Calculations on Ag at the Ca position (Ag_Ca) in Ca₂Cs₂PAs in P4mm (1 in 8) with r2SCAN yield a lattice parameter a of 5.071 Å, a lattice parameter c of 8.196 Å, a doped-site bond distance d_avg, averaged over the 4 nearest neighbours of 2.848 Å and a volume change per atom of -2.402 %. Calculations on the La₆CN₂(100) surface in P1̄ (10.7 Å film) with PBEsol yield a surface energy γ of 0.85 J m-2.